Crystal & Space group & Case & Functional & Shortest Ga-As distance (among the unstrained crystal's neighbours, at the highest stress) [Å] & Longest Ga-As distance (among the unstrained crystal's neighbours, at the highest stress) [Å] & Shortest Ga-Sb distance (among the unstrained crystal's neighbours, at the highest stress) [Å] & Longest Ga-Sb distance (among the unstrained crystal's neighbours, at the highest stress) [Å] \\
\hline
GaAs & F$\bar{4}$3m & periodically ordered alloy containing 1 Sb_As per 8 As lattice sites, cell formula Ga$_8$As$_7$Sb, SG F$\bar{4}$3m, charge 0, tensile axis [111], other σ$_{ij}$ = 0 & DFT-r2SCAN & 2.47 & 2.92 & 2.61 & 2.85 \\